{"formula": "In2SiSe5", "sg": "P-1", "xc": "r²SCAN+rVV10", "net magnetic moment [μB per atom]": 0.00}
{"formula": "Hf2Ga2N", "sg": "Pmmn", "xc": "r2SCAN meta-GGA", "formation energy [eV per atom]": -0.85}